Calculated properties

Q: What does DFT (PBEsol) give for K2Na2PCl (#31)?
A: The formation energy is -0.78 eV/atom.

Q: What does PBE+D3 give for MgZn2O3 (#44) (remark: doubtful: it includes the strain energy of another functional's geometry)?
A: The formation energy is -1.85 eV/atom.

As measured, HfO2 (monoclinic, P21/c) has a formation enthalpy of -1144.7 kJ/mol (298 K).
Q: What does DFT (PBE) give for rutile hafnium dioxide?
A: The formation energy is -3.55 eV/atom.

In the lab, PdSi (Pnma) shows a formation enthalpy of -57.7 kJ/mol (298 K).
Q: What does MACE-MPA-0 (machine-learned potential) give for PdSi (palladium monosilicide) (#198)?
A: The formation energy is -0.40 eV/atom.

Q: What does DFT (r2SCAN) give for Mg2SO (#122) (remark: doubtful: it includes the strain energy of another functional's geometry)?
A: The formation energy is -2.11 eV/atom.

Task: estimate the RPBE result for CdZnGeO4 (Imma) (remark: doubtful: it includes the strain energy of another functional's geometry).
Answer: formation energy -1.23 eV/atom

Task: estimate the DFT (r2SCAN) result for ScNbO4 (scandium orthoniobate) (#15).
Answer: formation energy -3.34 eV/atom

Q: What does DFT (PBE) give for ordered Cd0.5Hg0.5S (#156) (remark: doubtful)?
A: The formation energy is -0.42 eV/atom.

Q: What does rSCAN give for In2ScSbSe3Te3 (#44) (remark: doubtful: it includes the strain energy of another functional's geometry)?
A: The formation energy is -0.52 eV/atom.

Experiment gives Ga2O3 (C2/m) a formation enthalpy of -1089 kJ/mol (298.15 K).
Task: estimate the DFT-LDA result for beta-gallia (remark: doubtful: it includes the strain energy of another functional's geometry).
Answer: formation energy -2.19 eV/atom

Task: estimate the MACE-MPA-0 (machine-learned potential) result for IrCoSi2 (#4).
Answer: formation energy -0.60 eV/atom

Task: estimate the rev-vdW-DF2 result for an ultrathin sheet of Si3H (#164) (1L).
Answer: formation energy 0.07 eV/atom